Calculated properties

When tetragonal Ba2Ag [I4/mmm] is calculated with r2SCAN (remark: without LO-TO splitting), the highest phonon wavenumber at q = 0 (without LO–TO splitting) is 87 cm⁻¹.

When hexagonal molybdenum monoarsenide [P-6m2] is calculated with optB86b-vdW, the theoretical E_gap is 0.00 eV.

When Zr3S5Te [P3m1] is calculated with HSE06, the theoretical E_gap is 0.00 eV.

When cubic Pd7Zn [Fm-3m] is calculated with r2SCAN, the mass density is 11.44 g/cm^3, the mean nearest-neighbour distance is 2.750 Å, the unit-cell parameter a is 7.779 Å and the Zn-site bond length averaged over the 12 nearest neighbours is 2.750 Å.

We ran HSE06 on trigonal CaMn2P2 [P-3m1] (remark: doubtful: it relaxed to a cell whose proportions differ from the given one's by over 8%) and found that its softest optical mode frequency at q = 0 (negative if unstable) is 125.0 cm⁻¹.

We ran PBEsol on Cs3TeO3F3 [R3] and found that its Voigt–Reuss–Hill shear modulus is 10.51 GPa, its Hill-averaged Young's modulus is 28.33 GPa, its elastic constant C11 is 45.38 GPa, its elastic constant C12 is 26.46 GPa and its elastic constant C13 is 25.78 GPa.

We ran r2SCAN on trigonal In5AlAs6 [P3m1] (remark: without LO-TO splitting) and found that its highest phonon wavenumber at q = 0 (without LO–TO splitting) is 355 cm⁻¹.

When tetragonal Al4PSb3 [P-4m2] (on the lattice of Ga4PSb3) is calculated with HSE06, the theoretical E_gap is 1.46 eV.

When In3Al4P7 [R3m] (+2.4% uniaxial strain along [1-100]) is calculated with PBEsol, the mean transverse strain ε_trans is -0.635 %.

When Mg2Au2AlGa [P-4m2] is calculated with HSE06, the cell volume per atom is 20.0 Å3/atom.

When hexagonal LaAlSi [P-6m2] (on the lattice of LaAlGe) is calculated with MS1, the density of electronic states g(E) within roughly 0.2 eV on either side of the Fermi level is 0.202 states/eV per atom.

When SrScIn [P4/nmm] is calculated with HSE06 (remark: doubtful: it includes the strain energy of another functional's geometry), the enthalpy of formation is -0.40 eV/atom.

When monoclinic CsKPdO2 [C2/m] is calculated with HSE06, the theoretical minimum direct band gap is 3.336 eV.

We ran PBEsol on Hf4Ir4Bi3Sb [P-43m] and found that its compression modulus is 154 GPa.

When hexagonal CdMoN2 [P6_3mc] is calculated with r2SCAN, the elastic constant C33 is 421.5 GPa, the elastic constant C44 is 45.00 GPa, the ν (Hill average) is 0.307, the longitudinal sound velocity v_l (polycrystalline) is 6.274 km s⁻¹, the isotropic aggregate V_S is 3.308 km s⁻¹ and the Debye characteristic temperature from elastic data is 482.1 K.

We ran PBEsol on monoclinic RbFeSe2 [C2/c] (+1.6% biaxial strain in the (010) plane) and found that its cell volume per atom is 28.3 Å3/atom.